Simulation summary

We ran ωB97X-D3(BJ) on the transition state of the gas-phase reaction Si(CH3)2(N(CH3)2)2 + Si(NH2)(OSiH3)3 → Si(CH3)2(NH2)(N(CH3)2) + Si(OSiH3)3(N(CH3)2) (singlet path; second reactant: a molecular model of an amino group on oxide; surface modeled: silicon oxynitride) and found that its longer forming Si-N bond length is 1.97 Å and its Si-N Mayer bond order of the longer forming bond is 0.72. We ran B3LYP-D4/C-PCM on the INT3 species formed when aqueous H2F3⁻ cleaves the Si-N bond of the SiCN cluster model Si(CH3)(NH2)2-NHSiH3 (3 further explicit waters, etchant at 1 mol/L, associative path; at this point: adduct) and found that its Si–N distance to the leaving group is 1.843 Å. When the first intermediate in the aqueous cleavage of the Si-N bond of SiCl(OH)2-NHSiH3 (a cluster model of nitride with leftover Cl) by H2PO4⁻ (3 further explicit waters, etchant at 1 mol/L, associative path; at this point: adduct) is calculated with B3LYP-D4/C-PCM, the Si–N distance to the leaving group is 1.716 Å. When the transition state of the gas-phase ligand exchange SiH(N(CH3)2)3 + Si2H6 → SiH2(N(CH3)2)2 + CH3N(CH3)SiH2SiH3 (singlet path) is calculated with ωB97X-D3(BJ), the length of the developing silicon–nitrogen bond is 1.97 Å and the Mayer's bond order for the nascent silicon-nitrogen bond is 0.61. When the first intermediate in the aqueous cleavage of the Si-N bond of Si(OH)3-NHSi(OH)3 (a cluster model of silicon nitride) by HF2⁻ with NH4⁺ (3 further explicit waters, etchant at 1 mol/L, its parts already together, associative path; at this point: adduct) is calculated with B3LYP-D4/C-PCM, the Si–N distance to the leaving group is 1.737 Å, the length of the new Si-F bond is 1.732 Å and the angle of the new bond relative to the bond to the leaving group is 92 degrees.